Calculated properties

According to G0W0@ωB97X-D3(BJ)//ωB97X-D3(BJ), gaseous SnMe2Et (name: ethyldimethyltin) (remark: not checked against measurements) has an IE of occupied level 7, numbered from the top with degenerate levels merged of 13.7 eV, an IE of occupied level 8, numbered from the top with degenerate levels merged of 14.0 eV, an IE of occupied level 9, numbered from the top with degenerate levels merged of 14.2 eV, an IE of occupied level 10, numbered from the top with degenerate levels merged of 15.1 eV, an IE of occupied level 11, numbered from the top with degenerate levels merged of 15.2 eV and an IE of occupied level 12, numbered from the top with degenerate levels merged of 20.0 eV.
At the G0W0@ωB97X-D3(BJ)//ωB97X-D3(BJ) level, gaseous Co(SiH3)(CO)4 (name: tetracarbonyl(silyl)cobalt) (remark: not checked against measurements) shows an IE of occupied level 7, numbered from the top with degenerate levels merged of 16.0 eV, an IE of occupied level 8, numbered from the top with degenerate levels merged of 16.2 eV, an IE of occupied level 9, numbered from the top with degenerate levels merged of 16.6 eV, an IE of occupied level 10, numbered from the top with degenerate levels merged of 17.0 eV, an IE of occupied level 11, numbered from the top with degenerate levels merged of 18.1 eV and an IE of occupied level 12, numbered from the top with degenerate levels merged of 19.2 eV.
At the G0W0@ωB97X-D3(BJ)//ωB97X-D3(BJ) level, gaseous MnMe(CO)4 (name: tetracarbonyl(methyl)manganese) (remark: not checked against measurements) shows an IE of occupied level 7, numbered from the top with degenerate levels merged of 14.7 eV, an IE of occupied level 8, numbered from the top with degenerate levels merged of 14.8 eV, an IE of occupied level 9, numbered from the top with degenerate levels merged of 14.8 eV, an IE of occupied level 10, numbered from the top with degenerate levels merged of 15.7 eV, an IE of occupied level 11, numbered from the top with degenerate levels merged of 16.1 eV and an IE of occupied level 12, numbered from the top with degenerate levels merged of 16.4 eV.
According to G0W0@ωB97X-D3(BJ)//ωB97X-D3(BJ), gaseous SiHCl3 (name: trichlorosilane (TCS)) (remark: not checked against measurements) has an IE of occupied level 7, numbered from the top with degenerate levels merged of 25.7 eV and an IE of occupied level 8, numbered from the top with degenerate levels merged of 26.7 eV.
At the G0W0@ωB97X-D3(BJ)//ωB97X-D3(BJ) level, gaseous Ir(CO)3 (name: tricarbonyliridium) (remark: not checked against measurements) shows an IE of occupied level 7, numbered from the top with degenerate levels merged of 15.0 eV, an IE of occupied level 8, numbered from the top with degenerate levels merged of 16.1 eV, an IE of occupied level 9, numbered from the top with degenerate levels merged of 16.4 eV, an IE of occupied level 10, numbered from the top with degenerate levels merged of 16.7 eV, an IE of occupied level 11, numbered from the top with degenerate levels merged of 17.4 eV and an IE of occupied level 12, numbered from the top with degenerate levels merged of 19.3 eV.
According to G0W0@ωB97X-D3(BJ)//ωB97X-D3(BJ), gaseous SiCl3(Me-amd) (name: trichloro(N,N'-dimethylacetamidinato)silane) has an IE of occupied level 7, numbered from the top with degenerate levels merged of 11.9 eV, an IE of occupied level 8, numbered from the top with degenerate levels merged of 12.7 eV, an IE of occupied level 9, numbered from the top with degenerate levels merged of 13.1 eV, an IE of occupied level 10, numbered from the top with degenerate levels merged of 13.8 eV, an IE of occupied level 11, numbered from the top with degenerate levels merged of 14.0 eV and an IE of occupied level 12, numbered from the top with degenerate levels merged of 14.7 eV.
At the G0W0@ωB97X-D3(BJ)//ωB97X-D3(BJ) level, gaseous MoH2Cl (name: chlorodihydridomolybdenum) (remark: not checked against measurements) shows an IE of occupied level 7, numbered from the top with degenerate levels merged of 11.9 eV, an IE of occupied level 8, numbered from the top with degenerate levels merged of 12.0 eV, an IE of occupied level 9, numbered from the top with degenerate levels merged of 12.5 eV, an IE of occupied level 10, numbered from the top with degenerate levels merged of 13.1 eV and an IE of occupied level 11, numbered from the top with degenerate levels merged of 24.4 eV.
At the G0W0@ωB97X-D3(BJ)//ωB97X-D3(BJ) level, gaseous Mo(NtBu)Cl2 (name: (tert-butylimido)dichloromolybdenum) (remark: not checked against measurements) shows an IE of occupied level 7, numbered from the top with degenerate levels merged of 11.9 eV, an IE of occupied level 8, numbered from the top with degenerate levels merged of 12.2 eV, an IE of occupied level 9, numbered from the top with degenerate levels merged of 12.7 eV, an IE of occupied level 10, numbered from the top with degenerate levels merged of 13.1 eV, an IE of occupied level 11, numbered from the top with degenerate levels merged of 13.1 eV and an IE of occupied level 12, numbered from the top with degenerate levels merged of 13.3 eV.
According to G0W0@ωB97X-D3(BJ)//ωB97X-D3(BJ), gaseous ScCl3(SMe2) (name: trichloro(dimethyl sulfide)scandium) (remark: not checked against measurements) has an IE of occupied level 7, numbered from the top with degenerate levels merged of 13.2 eV, an IE of occupied level 8, numbered from the top with degenerate levels merged of 14.2 eV, an IE of occupied level 9, numbered from the top with degenerate levels merged of 15.6 eV, an IE of occupied level 10, numbered from the top with degenerate levels merged of 16.0 eV, an IE of occupied level 11, numbered from the top with degenerate levels merged of 16.6 eV and an IE of occupied level 12, numbered from the top with degenerate levels merged of 21.0 eV.
At the G0W0@ωB97X-D3(BJ)//ωB97X-D3(BJ) level, gaseous SeCl(NEt2) (name: chloro(diethylamido)selenium) shows an IE of occupied level 7, numbered from the top with degenerate levels merged of 12.8 eV, an IE of occupied level 8, numbered from the top with degenerate levels merged of 13.4 eV, an IE of occupied level 9, numbered from the top with degenerate levels merged of 13.6 eV, an IE of occupied level 10, numbered from the top with degenerate levels merged of 14.5 eV, an IE of occupied level 11, numbered from the top with degenerate levels merged of 15.1 eV and an IE of occupied level 12, numbered from the top with degenerate levels merged of 15.6 eV.
At the G0W0@ωB97X-D3(BJ)//ωB97X-D3(BJ) level, gaseous Si(NMe2)3(OEt) (name: tris(dimethylamino)(ethoxy)silane) shows an IE of occupied level 7, numbered from the top with degenerate levels merged of 13.2 eV, an IE of occupied level 8, numbered from the top with degenerate levels merged of 13.7 eV, an IE of occupied level 9, numbered from the top with degenerate levels merged of 13.7 eV, an IE of occupied level 10, numbered from the top with degenerate levels merged of 14.2 eV, an IE of occupied level 11, numbered from the top with degenerate levels merged of 14.9 eV and an IE of occupied level 12, numbered from the top with degenerate levels merged of 15.2 eV.
At the G0W0@ωB97X-D3(BJ)//ωB97X-D3(BJ) level, gaseous Zr(NMe2)(OH)2 (name: (dimethylamido)dihydroxozirconium) (remark: not checked against measurements) shows an IE of occupied level 7, numbered from the top with degenerate levels merged of 13.0 eV, an IE of occupied level 8, numbered from the top with degenerate levels merged of 13.7 eV, an IE of occupied level 9, numbered from the top with degenerate levels merged of 14.9 eV, an IE of occupied level 10, numbered from the top with degenerate levels merged of 15.3 eV, an IE of occupied level 11, numbered from the top with degenerate levels merged of 15.5 eV and an IE of occupied level 12, numbered from the top with degenerate levels merged of 15.8 eV.